When KPF6 [R-3] is calculated with CAM-B3LYP, the calculated widest band gap in the vicinity of the Fermi level is 13.26 eV and the calculated E_LUMO − E_HOMO is 13.26 eV.